DFT results

Task: estimate the r2SCAN result for LiMo2SbO8 (space group C2/c, monoclinic).
Answer: magnitude of e²qQ/h at the Mo site 5.54 MHz, highest Mo NQR frequency 1.58 MHz, principal component of the electric field gradient at the antimony site -35.2 ×10²¹ V/m², quadrupole asymmetry parameter for antimony 0.33, magnitude of e²qQ/h at the Sb site 462 MHz and highest Sb NQR frequency 136 MHz

Q: What does HSE06 give for EuHgBr2 (space group R-3m)?
A: The calculated smallest direct gap is 3.15 eV and the bandgap calculated with spin–orbit coupling (SOC) is 2.91 eV.

Q: What does r2SCAN give for Ba2Ag3Sn6 (space group P-62m, hexagonal)?
A: The volume-normalized absorption cross section of a small nanosphere in water (400–700 nm) is 13 μm²/μm³ and the volume-normalized absorption cross section of a small nanosphere in water (700–1350 nm) is 4.4 μm²/μm³.

Q: What does r2SCAN give for Sr2MgRh4P3 (space group P-4m2, tetragonal)?
A: The reflectance (λ = 450 nm) is 47 %, the reflectance (λ = 550 nm) is 54 %, the reflectance (λ = 633 nm) is 51 % and the reflectance (λ = 650 nm) is 52 %.

Task: estimate the r2SCAN+rVV10 result for Y2MgSe4 (space group Pnma, orthorhombic).
Answer: volume 28 Å^3/atom

Task: estimate the r2SCAN result for NdNi2P2 (space group I4/mmm).
Answer: reflectance (λ = 450 nm) 41 %, reflectance (λ = 550 nm) 47 %, reflectance (λ = 633 nm) 49 % and reflectance (λ = 650 nm) 49 %

Task: estimate the r2SCAN result for Ba2Pt2Au (space group Immm, orthorhombic).
Answer: spectral position of the reflectivity minimum 480 nm and dip reflectance 39 %

Q: What does r2SCAN+rVV10 give for Ba3Ga2Sb4 (space group C2/c)?
A: The m*_DOS (electrons) is 0.87 mₑ, the effective density of states in the conduction band at 300 K is 2.1e+19 cm^-3, the CB1–CB2 separation is 0.01 eV, the hole effective mass is 0.34 mₑ, the valence-band density-of-states effective mass is 0.41 mₑ and the VB effective density of states at 300 K is 6.5e+18 cm^-3.